DFT results

## initially bare Al(111), then modified (added Br: 4.8 per nm²), recoil ejection of Br from the surface, kick along the outward normal to the Br atom, which has 1 Br-Al bond to the surface and is outermost, 0.83 nm² cell at 0 K
r²SCAN molecular dynamics results
remark: this method missed its lab check on differences between elements' cohesive energies
threshold recoil energy for ejection of Br as Br3Al: 3.85 eV

## zinc-blende AlAs, arsenic-site vacancy, spin magnetic moments of 0 and 1 μB in charge states +1 and 0, respectively
r²SCAN results
remark: one charge is never the lowest (negative U)
offset ΔQ of the potential energy curve minima for charge states +1 and 0: 4.74 amu^½ Å
largest atom displacement on changing charge state, +1/0: 0.29 Å

## BPSG with an atomic ratio B:P:Si = 3:2:14 (modeled as Si28B6P4O75), reaction B-O + H2S → B-SH + H-O of one molecule with one B-O bond, at one 1.37 Å bond between the attacked B (bonded to 3 O) and the leaving O (bonded to 1 B and 1 Si, bond angle 118°), selected for its low transition state
transition-state theory on r²SCAN+rVV10 results
remark: not checked against measurements; the glass is a bond-switching model; the attacked bond doesn't fully break; a higher saddle may lie on the way; no tunnelling or back reaction
log10(A/s⁻¹) at 900 °C (ZPE term included in A): 11.7

## one S atom on free-standing graphene with a single C vacancy whose 3 rim atoms are replaced by N
rev-vdW-DF2 on r²SCAN+rVV10 geometries results
remark: barely checked against measurements
atomic binding energy at the strongest binding site (free-atom reference, exothermic positive): 2.44 eV
deepest-site energy with respect to the adsorbed atom on the undefected layer: -1.60 eV

## Al-site Ge at the [1-10] symmetric tilt Σ3 (111) grain boundary in CsCl-type NiAl, 0.57 nm² per solute atom
RPBE results
remark: not checked against measurements; the fracture surfaces are metastable
Rice-Wang ΔW_sep per solute, no solute migration to a better surface site after cleavage (< 0 embrittling): -0.75 eV

## adsorbed CH2NC on Si–Ti-terminated C54-TiSi2(131) (lattice constants ordered a < b < c)
rev-vdW-DF2 results
adsorbate net charge from Bader charge analysis: -1.44 e
work function shift on adsorption at 1 adsorbate per 1.11 nm²: -0.35 eV
highest unscaled harmonic adsorbate frequency ω_max: 3130 1/cm

## intermediate in the aqueous cleavage of the Si-O bond of Si(OH)2F-OH by two HF, 3 further explicit waters, etchant at 1 mol/L, its parts already together, associative path; at this point: adduct
ωB97M-V/SMD//B3LYP-D4 results
Wiberg bond index (WBI) for the Si-O bond to the departing group: 0.42
intrinsic atomic orbital partial charge on the central silicon atom: 1.99 e
IAO partial charge of the leaving oxygen atom: -0.72 e

## Si3Ti5 in P63/mcm, migration of the chlorine interstitial, top of the minimum-energy path for diffusion along [001], 3 Ti in the first coordination shell of Cl
r²SCAN results
remark: rough, from a coarse k-mesh
relaxation volume: 18.1 Å3

## β-Ga2O3, fluorine substituting for oxygen complexed with calcium substituting for gallium, charge +1, spin 1/2, on the O site with 3 Ga at a mean 1.91 Å and the Ga site with 6 O at a mean 2.00 Å, about C1 symmetry, nucleus: O with 3 Ga at 1.86 to 1.95 Å, 2.78 Å from the atom with the most spin
r²SCAN on HSE06 geometries results
CQ(¹⁷O): 6.19 MHz
Voronoi spin population of the atom: 0.056 electrons

## MgO in Fm-3m, lithium substituting for magnesium complexed with boron substituting for magnesium, charge +1, spin 1/2, about Cs symmetry, nucleus: O with 5 Mg at 2.13 to 2.20 Å, with the most spin
HSE results
remark: HSE06, which gave the structure, may spread the hole too far
isotropic hyperfine interaction with the oxygen-17 nucleus: -42.3 MHz
uniaxial hyperfine constant b of the oxygen-17 nucleus (A∥ = a + 2b): -114 MHz
CQ(¹⁷O): -14.5 MHz
EFG asymmetry parameter η: 0.02
Voronoi spin population of the atom: 0.759 electrons
atomic s spin population ρs (PAW sphere): 0.011 electrons

## (CH3)3CNH2 adsorbed on Mo(110) precovered with 10.7 O per nm², 1.12 nm² cell
RPBE//rev-vdW-DF2 results
remark: the same calculation in rev-vdW-DF2 missed its lab check on clean surfaces; the layer has a lower arrangement that the search missed
adsorption energy, with more negative values meaning stronger binding: -0.23 eV

## wurtzite GaN in P63mc, Fe on Ga's site next to a vacancy of Ga, in its lowest form at each charge
HSE results
remark: the spin is unsure; not checked against measurements
(0/−1) defect level above the top of the valence band: 1.44 eV
pressure coefficient of ε(0/-1) − EV: 0 meV/GPa
pressure coefficient of EC − ε(0/-1): 38 meV/GPa